First-principles data

compound  symmetry  system  functional  remark  γ_surf [J/m^2]
BaCa2Mg2Sn2  R-3m  (10-11) surface, 8.7 Å film  hybrid DFT (HSE06)  doubtful: it includes the strain energy of another functional's geometry  0.74